Computed values

* reaction HCOOH* → CHOH* + O* on Ru(0001) precovered with 2.9 TMM per nm², 1.02 nm² cell, tmm: trimethylenemethane: RPBE//rev-vdW-DF2 (remark: the barrier may be too high, as the path starts above the reactants' lowest state; the reactant is unbound in this method, so this means little) activation energy (Ea) relative to the adsorbed reactant state 1.04 eV
* 4H-SiC (P63mc), Ga on Si's site next to Mg on Si's site, 4H polytype, charge 0, spin 3/2, on the hexagonal site of Si and the quasi-cubic site of Si, about Cs symmetry, nucleus: Mg with 4 C at 2.08 to 2.17 Å, part of the defect, 2.08 Å from the atom with the most spin: r2SCAN on HSE06 geometries CQ(²⁵Mg) -2.39 MHz, N↑ − N↓ in the atom's Voronoi cell 0.136 electrons
* Ta4N5 (#87), oxygen interstitial, under 1 bar each of H2O and H2, if no compound forms: RPBE on rescaled r2SCAN geometries (remark: not checked against measurements) log10 of the equilibrium concentration of dissolved O in atoms per host atom at 100 °C -49.5, log10 of the equilibrium concentration of dissolved O in atoms per host atom at 400 °C -28.6, log10 of the equilibrium concentration of dissolved O in atoms per host atom at 800 °C -18.7
* gaseous Si(CH2Ph)Cl3, name: (benzyl)trichlorosilane: binary-encounter-Bethe (BEB) theory on G0W0 levels//ωB97X-D3(BJ) (remark: this method missed its lab check) maximum total EI cross section 29.4 Å²
* wurtzite AlN (#186), magnesium–silicon complex (Mg_Al–Si_Al), charge +1, spin 1/2, about C1 symmetry, nucleus: N with 4 Al at 1.89 to 1.90 Å, 2.91 Å from the atom with the most spin: PBEsol on HSE06 geometries isotropic ¹⁴N hfcc 1.45 MHz, axial part b of the ¹⁴N hyperfine interaction (A∥ = a_iso + 2b) 3.12 MHz, ¹⁴N NQCC 0.38 MHz, N↑ − N↓ in the atom's Voronoi cell 0.060 electrons
* WN (Pm-3m), S trapped at a vacancy of W, S next to 3 W and 3 N, host N displaced off the lattice sites: RPBE on rescaled r2SCAN geometries (remark: not checked against measurements; the lowest interstitial has a host atom off its site, which may take a high barrier to reach; in the undisturbed crystal it would dissolve less, bind to vacancies more strongly and perhaps move faster) interstitial S–vacancy binding energy without zero-point correction (positive = attractive) 3.43 eV, Eb(S–vacancy) for interstitial S (positive = bound, incl. r²SCAN ZPE) 3.43 eV
* MoSi2 (#139), iron diffusion by exchange with a vacancy, on Mo's site, paired with a vacancy of Mo, rich limits set by the pure elements or spontaneous vacancies, ignoring other compounds: RPBE on r2SCAN geometries (remark: the same calculation in r2SCAN missed its lab check; may not be converged with the cell's size; an upper bound; diffusion in real samples may be far faster) Q with thermal equilibrium vacancies (Mo-rich limit) 9.24 eV, Q with thermal equilibrium vacancies (Si-rich limit) 7.85 eV
* gas-phase ion-pair formation e⁻ + TiCl3(dmae) → TiCl2(dmae)⁺ + Cl⁻ + e⁻, dmae: 2-dimethylaminoethoxo: B2GP-PLYP-D3(BJ)//ωB97X-D3(BJ) (remark: not checked against measurements) thermochemical threshold at 0 K 6.64 eV